{"formula": "BaSi6N8", "sg": "Imm2, no. 44", "case": "substitutional phosphorus on the nitrogen site, Wyckoff position 4c at (0.22, 0, 0.54)", "xc": "HSE06", "(0/+1) donor level above the valence band [eV]": 0.89, "(0/+1) donor level below the conduction band [eV]": 3.63}
{"formula": "InSbSe", "sg": "Cm, no. 8", "case": "vacant antimony site, 2a site at x = 0.68, y = 0, z = 0.56, growth conditions giving the lowest defect formation energy", "xc": "r2SCAN+rVV10 with HSE06 band edges", "defect formation energy at the valence band maximum (q = +1) [eV]": 1.36, "defect formation energy at the valence band maximum (q = 0) [eV]": 1.48, "defect formation energy at the valence band maximum (q = -1) [eV]": 2.43}